We ran one-shot HSE06 on r2SCAN+rVV10 orbitals and geometries on a free-standing (010) film of 6 cation layers cut from polar orthorhombic (Pca21) ZrO2 (polar axis c, 2×1 cell, bare, doped with 1 Ge for Zr per 54 Å² cell, dopants in the middle layers) (remark: not checked against measurements) and found that its Ge dissolution energy from rutile-phase GeO2, with monoclinic ZrO2 as by-product is 0.337 eV per Ge. We ran LDA on r2SCAN+rVV10 geometries on an unsupported 6-cation-layer Hf0.5Zr0.5O2 (001) slab cleaved from the antipolar Pbca phase (indexed on a 10.0 × 5.2 × 5.1 Å cell, Hf and Zr in alternate planes, bare, doped with 1 Ge for Hf per 53 Å² cell, dopants in the middle layers) (remark: not checked against measurements) and found that its Ge dissolution energy from rutile-phase GeO2, with monoclinic HfO2 as by-product is 1.026 eV per Ge and its magnitude of the doping-induced change in the vacuum-level step is 0.11 eV.